[r2SCAN + spin-orbit coupling] triclinic C14H18CdO12S2 (P-1, triclinic), holes (remark: The holes are so heavy that they may hop rather than move in bands, which the calculation assumes): Seebeck coefficient at 300 K (doping 1e+18 per cm³) = 675 μV/K, Seebeck coefficient at 300 K (doping 1e+19 per cm³) = 477 μV/K, Seebeck coefficient at 300 K (doping 1e+20 per cm³) = 282 μV/K, Seebeck coefficient at 300 K (doping 1e+21 per cm³) = 108 μV/K